Task: estimate the r2SCAN+rVV10 result for the (100) surface of CdPo (F-43m) (ending in half a plane of Cd over Po).
Answer: direction-averaged surface stress (tensile positive) 0.3 N/m

Q: What does r2SCAN+rVV10 with HSE06 band edges give for substitutional tin on the indium site (Sn_In) in InSb2S4Cl (C2/m, no. 12) (in the growth regime where the defect forms most readily)?
A: The formation energy in the +1 charge state with the Fermi level at the valence band maximum is -1.11 eV and the formation energy in the -1 charge state with the Fermi level at the valence band maximum is 1.92 eV.

Q: What does r2SCAN with HSE06 band edges give for a sulfur vacancy defect (Vac_S) in sodium lutetium sulfide (R-3m, no. 166) (remark: further charges may be stable)?
A: The E(+1/+2) - E_VBM is 1.81 eV, the E_CBM - E(+1/+2) is 1.47 eV, the E(0/+1) - E_VBM is 2.62 eV and the E_CBM - E(0/+1) is 0.66 eV.

Task: estimate the r2SCAN with HSE06 band edges result for interstitial Ar in zinc-blende GeSi (F-43m) (in the growth that favours it most).
Answer: formation energy in the 0 charge state with the Fermi level at the valence band maximum 5.94 eV

Q: What does r2SCAN with HSE06 band edges give for substitutional aluminum on the zinc site (Al_Zn) in Ca2CuZn2P3 (P63/mmc, no. 194)?
A: The E(0/+1) - E_VBM is 0.86 eV and the E_CBM - E(0/+1) is 0.02 eV.

Q: What does DFT-HSE06 give for the vacancy-vacancy pair (Vac_Be–Vac_Be) in bromellite (beryllium oxide) (remark: v_Be–v_Be(-4) may not be converged; v_Be–v_Be can rearrange into a lower defect; shallow levels aren't counted)?
A: The lowest stable charge state is -4 e.

Task: estimate the r2SCAN with HSE06 band edges result for Tm substituting for K in wadeite (K₂ZrSi₃O₉) (remark: further charges may be stable).
Answer: FWHM at 300 K of the luminescence from hole capture by a centre of charge +1 0.69 eV

Q: What does DFT-r2SCAN give for Tb3NiSi2(100) (Pnma, no. 62) (Si termination above Tb)?
A: The out-of-plane displacement of outer silicon atoms (positive away from the slab centre) is -0.14 Å.

Task: estimate the DD-RSH-CAM result for substitutional tin on the bismuth site (Sn_Bi) in monoclinic Ba2BiTaO6 (remark: The perfect crystal gains by a distortion that a defect or a carrier set off in another calculation, so it is probably unstable at 0 K, and these numbers are for the undistorted form).
Answer: E(-1/+1) - E_VBM 3.00 eV and E_CBM - E(-1/+1) 1.23 eV

Q: What does DFT-r2SCAN give for LaFe12B6(11-20) (R-3m, no. 166) (3 Fe termination above 2 Fe and, on the other side, LaFe2B2 termination above 3 Fe)?
A: The surface energy γ̄ (mean of top and bottom surfaces) is 2.34 J m⁻² and the mean direction-averaged surface stress (tensile positive) is 1.2 N/m.

Q: What does DFT-HSE06 give for the vacancy-tin pair (Vac_In–Sn_In) in CuAu-type In0.5Ga0.5As (modeled as an ordered alloy) (remark: Sn_In–v_In can rearrange into a lower defect; v_In can rearrange into a lower defect)?
A: The Eb for (Sn_In–Vac_In)^× formed from Sn_In^• + Vac_In′ (positive means attraction) is 0.35 eV, the Eb for (Sn_In–Vac_In)′ formed from Sn_In^• + Vac_In′′ (positive means attraction) is 0.62 eV and the Eb for (Sn_In–Vac_In)′′ formed from Sn_In^• + Vac_In′′ + e⁻ (positive means attraction) is 0.80 eV.

Task: estimate the DFT-r2SCAN result for LaAgIn2(001) (Cmcm, no. 63) (LaAg termination above In).
Answer: WF 2.7 eV

Task: estimate the DFT-r2SCAN result for EuRh2As2 (I4/mmm, no. 139).
Answer: atomic volume 19 A^3/atom

Task: estimate the r2SCAN with HSE06 band edges result for a gallium vacancy defect (Vac_Ga) in Zr2Pt2GaBi (I-42d, no. 122) (remark: further charges may be stable).
Answer: number of singly occupied orbitals in the 0 charge state 3, number of singly occupied orbitals in the -1 charge state 2, number of singly occupied orbitals in the -2 charge state 1 and number of singly occupied orbitals in the -3 charge state 0.00

Q: What does r2SCAN+rVV10 give for YAsTe(102) (Pnma, no. 62) (half a plane of As termination above Te, from the bulk band edges)?
A: The electron affinity (EA) is 5.1 eV.

Q: What does PBE0 give for Si on Al's site in wurtzite AlN (P63mc)?
A: The E(-1/+1) - E_VBM is 5.92 eV.

Task: estimate the DFT-r2SCAN result for a dilute Ti impurity in 2H Cu3Al martensite (remark: it replaces Al; with a chemical potential of -0.69 eV for the replaced atom).
Answer: enthalpy of solution from the pure element -0.06 eV

Q: What does DFT-r2SCAN give for antimony tetroxide(011) (Pnna, no. 52) (0.5 O (out of 2 O) termination above half a plane of Sb, 1.5 O (out of 2 O) and Sb)?
A: The γ_surf is 1.0 J m⁻².

Task: estimate the r2SCAN with HSE06 band edges result for substitutional chlorine on the oxygen site (Cl_O) in MgHf2O5 (Cmcm, no. 63) (4c site (0, 0.77, 0.25)) (remark: further charges may be stable).
Answer: zero-phonon energy for hole capture at a centre of charge 0 5.26 eV, reorganisation energy λ for hole capture by a centre of charge 0 1.44 eV, average phonon energy for hole capture in charge state 0 49 meV, lower bound on the Huang–Rhys factor S for hole capture in charge state 0 29.3, classical barrier for nonradiative hole capture in charge state 0 2.55 eV and peak photon energy emitted if hole capture by the 0 charge state is radiative 3.83 eV

Task: estimate the DFT-HSE06 result for the silicon-silicon pair (Si_Sc–Si_Sc) in bixbyite scandium oxide.
Answer: Eb for Fermi level in the middle of the gap (positive means attraction) 0.22 eV and Eb for neutral defects (positive means attraction) 1.13 eV

Q: What does r2SCAN with HSE06 band edges give for an interstitial hydrogen atom (H_i) in MgPt3O6 (Cmmm, no. 65) (at the chemical potentials of the host's decomposition phases)?
A: The defect formation energy with EF halfway between the VBM and CBM is 1.32 eV.

Task: estimate the r2SCAN with HSE06 band edges result for Co on Ta's site in TaVO5 (P21/c) (site 4e at 0.06 0.25 0.36).
Answer: emission linewidth at 300 K for electron capture by the -1 charge state 0.60 eV

Q: What does r2SCAN+rVV10 give for NiSe2I (C2/m, no. 12)?
A: The enthalpy of formation is -0.2 eV per atom.

Q: What does DFT-r2SCAN give for TiCo2B4(011) (Immm, no. 71) (Co termination above B)?
A: The WF is 4.8 eV.

Task: estimate the DFT-r2SCAN result for the (100) surface of Ba9In4 (I4/m) (ending in Ba over In).
Answer: WF 2.4 eV

Task: estimate the DFT-HSE06 result for CuNiF4(001) (P21/c, no. 14) (F termination above F and CuNi, from the bulk band edges).
Answer: electron affinity (EA) 4.4 eV

Task: estimate the DD-RSH-CAM result for substitutional lithium on the magnesium site (Li_Mg) in Mg6Se5S (C2/m, no. 12) (Wyckoff position 8j (0.24, 0.34, 0.75)) (remark: further charges may be stable).
Answer: E(-1/0) - E_VBM 0.14 eV and E_CBM - E(-1/0) 3.10 eV

Q: What does DFT-r2SCAN give for Sr2MgAu4Al3(112) (P-4m2, no. 115) (Al termination above Au)?
A: The direction-averaged surface stress (tensile positive) is 0.6 N/m.

Q: What does r2SCAN with HSE06 band edges give for an interstitial lithium atom (Li_i) in rh-indium oxide?
A: The E(0/+1) - E_VBM is 2.72 eV and the E_CBM - E(0/+1) is 0.02 eV.

Q: What does DFT-r2SCAN give for LiGdCl4(001) (I41/a, no. 88) (2 Cl termination above LiGd)?
A: The ESS − EV (filled surface states) is 0.17 eV and the direction-averaged surface stress (tensile positive) is 0.7 N/m.

Q: What does r2SCAN+rVV10 with HSE06 band edges give for substitutional aluminum on the zinc site (Al_Zn) in SrZn2Sb2 (P-3m1, no. 164) (in the growth regime where the defect forms most readily)?
A: The formation energy in the +1 charge state with the Fermi level at the valence band maximum is 0.17 eV and the formation energy in the 0 charge state with the Fermi level at the valence band maximum is 0.54 eV.

Q: What does r2SCAN with HSE06 band edges give for H vacancy in LiMg4Os2H13 (P63/mmc) (site 2b at 0 0 0.25) (remark: further charges may be stable)?
A: The number of singly occupied orbitals in the +1 charge state is 0.00, the number of singly occupied orbitals in the 0 charge state is 1 and the number of singly occupied orbitals in the -1 charge state is 0.00.